DFT results

Formula & Symmetry & System & Method & Remark & Substitution energy [eV] \\
\hline
In2GaAlO6 & P-6m2 & Hg substituting for In, 1 in 6 & r2SCAN & doubtful: it includes the strain energy of another functional's geometry & 5.4 \\
cubic PbSn₃Te₄ & #221 & As_Te center (next to 6 Sn), 1 in 16 & PET-OMAD-S (machine-learned potential) & - & 0.8 \\
orthorhombic Al₄TaTi & #38 & Ge_Al center (site 3 of 4), 1 in 24 & LDA & doubtful: it includes the strain energy of another functional's geometry & 0.3 \\
monoclinic ordered Hf₀.₅Zr₀.₅SiSe₀.₇₅S₀.₂₅ & #8 & As_Si center, 1 in 16 & PBE & doubtful & 0.2 \\
monoclinic Cu₃Se₂ & #8 & Cl_Se center, 1 in 12 & PBE & - & -0.1 \\
hexagonal WSeTe & #186 & P_Se center, 1 in 8 & SevenNet-0+D3(BJ) (machine-learned potential) & - & 0.5 \\
rhombohedral ordered In₀.₂₅Ga₀.₇₅Sb & #160 & Sn_Ga center (site 2 of 3), 1 in 12 & LDA & doubtful & 0.6 \\
orthorhombic tungsten silicide & #71 & In_Si center, under -0.5% of biaxial strain in the (100) plane, 1 in 18 & PBE & doubtful: it includes the strain energy of another functional's geometry & 2.7 \\
NaI & I4/mmm & Hg substituting for Na, under -1.2% of biaxial strain in the (001) plane, 1 in 16 & PBE & doubtful: it includes the strain energy of another functional's geometry & 2.9 \\
hexagonal SnPt₂Li & #194 & In_Li center, 1 in 8 & PBEsol & doubtful: it includes the strain energy of another functional's geometry & 0.1 \\
GaAl2Sb3 & P3m1 & Cd substituting for Al (site 1 of 2), 1 in 8 & PET-OMat-S (machine-learned potential) & - & 0.6 \\
rhombohedral Ti₂NiMnO₆ & #146 & Au_Ni center, 1 in 4 & r2SCAN+rVV10 & doubtful: it includes the strain energy of another functional's geometry & 3.8 \\
hcp metallic lithium & - & Zn_Li center, 1 in 36 & PBE & - & -0.4 \\
trigonal W₃TiC₂N₂ & #156 & P_C center (next to 6 W), 1 in 8 & PET-OMAD-S (machine-learned potential) & - & 1.8 \\
4H-carborundum & #186 & In_Si center (site 2 of 2), 1 in 16 & PBE & doubtful & 4.4 \\
orthorhombic manganese silicon nitride & #33 & Ga_Si center, 1 in 8 & PBE & - & 2.4 \\